DFT results

Formula & Case & Functional & Remark & Computed change in the gap between the host-like VBM and CBM on doping [eV] \\
\hline
Si-substituted GaP (F-43m, 1.56% Si occupancy on the P site, 3.9×10²⁰ cm⁻³) & periodic dopants in charge state q = 0, undoped lattice parameters from r2SCAN, w/o SOC & r2SCAN meta-GGA & the same calculation in HSE06 missed its lab check & -0.093 \\